Compound  Symmetry  Theory  Remark  Result  measured
La2LiNiO6  R-3  DFT (PBEsol)  -  calculated density 6.73 g/cc; DOS(E_F) 0.79 per eV per atom  -
cubic CaMn7O12  -  DFT (r2SCAN)  -  formation enthalpy -2.23 eV per atom  -
LuCrO3  Pnma  DFT (PBE)  -  V/N 10.8 Å³/atom  -
Cl6LiMnW  C2  r2SCAN+U  the magnetic order is undecided  maximum on-site magnetic moment 4.47 μB; magnetisation μ_0M 0.11 T; energy advantage of parallel spin alignment over the best alternative arrangement -3 meV per magnetic atom  -
F6ScW  P4/m  DFT (r2SCAN)  -  V/N 16.4 Å³/atom  -
CuI3K  C2/m  DFT (r2SCAN)  -  V/N 37.1 Å³/atom  -
RhTe3  P21/c  r2SCAN+rVV10  -  occupied Rh d-state mismatch relative to copper 0.42 eV  -
cubic Rb2S  -  hybrid DFT (HSE06)  -  magnetic moment 0.00 μB/atom  -
rhombohedral BiFeO3  -  r2SCAN+rVV10  -  maximum on-site magnetic moment 3.74 μB; magnetisation μ_0M 0.00 T; energy advantage of parallel spin alignment over the best alternative arrangement -293 meV per magnetic atom  ordered moment 3.8 μB (for Fe, approximate); BiFeO3 (R3c): saturation magnetisation 0.03213 T (298 K, weak ferromagnetism of thin film, fields up to 10 kOe, VSM)
B6CrGdRe  Imm2  DFT (r2SCAN)  -  incompressibility 251 GPa  -
MgNi2Bi4  Cmcm  r2SCAN+rVV10  -  calculated density 9.68 g/cc; decomposition energy (negative if stable) -26 meV per atom; energy of cohesion 3.23 eV per atom; DOS(E_F) 0.41 per eV per atom  -
BiIO2Tl  P4/mmm  r2SCAN+rVV10  -  magnetic moment 0.00 μB/atom  -